Simulation summary

InGaZnO₄ in the amorphous state, Ga atom (neighbours O at 1.79, 1.87 and 1.96 Å; nearest metal Zn at 2.92 Å; 3.05 Å from the defect) with the most spin in its sphere at an O vacancy holding one H (charge 0; as H on metal; the missing O was bonded to 3 In and 1 Zn; nearest metals Zn at 1.8 Å, In at 2.2 Å, In at 2.4 Å, In at 2.6 Å and Zn at 3.0 Å) | HSE06 on r2SCAN geometries (remark: a learned potential made the glass; it may ionize in a larger cell; this form is never the stable one in HSE06) | s-orbital spin population in the atom's PAW sphere 0.137 electrons | p-electron spin moment of the atom within its PAW sphere 0.110 electrons | net spin of d character in the atom's projector augmented-wave sphere 0.009 electrons
H-decorated V_O near the interface of HfO₂/SiO₂/Si(001), model 2, 1.0 Å into the amorphous SiO2 from interface 1, the upper (001) face of Si against SiO2 | HSE (remark: one site in one model; not checked against measurements) | H passivation (binding) energy vs. interstitial H at 2.7 Å depth in amorphous SiO₂, EF − EV = 0 in Si, positive if bound -0.27 eV | H binding energy (positive if bound) relative to interstitial H 2.7 Å into amorphous SiO₂, Fermi level at mid-gap of Si -0.15 eV | binding energy of H relative to an interstitial H 2.7 Å into the amorphous SiO₂, EF at the conduction-band minimum of Si (positive = bound) -0.41 eV
As• defect bonded to one each of Al, Ga and In near the Al₂O₃/In₀.₅Ga₀.₅As(001) (As-terminated) interface, 1.0 Å into the In0.5Ga0.5As from interface 2, the lower As-terminated (001) face of In0.5Ga0.5As against Al2O3, total charge 0, reaction: As• + H2S → As-SH + H | r2SCAN+rVV10 (remark: one path at one site in one model; the released atom ends up bonded, not free; an end point may not be fully relaxed; more than one step, with one saddle converged; the path dips below its start; HSE06 and r2SCAN have different tops; not checked against measurements) | energy barrier from the initial state to the transition state 0.50 eV
substitutional B on the Ta site in amorphous TaB₂, mean over sites | PBEsol on r2SCAN geometries (remark: not checked against measurements; a learned potential made the glass; some hops differ from the host atom's; sites were chosen for an easy hop of the host's atom) | binding energy to a neighboring Ta vacancy (positive = attractive) -0.01 eV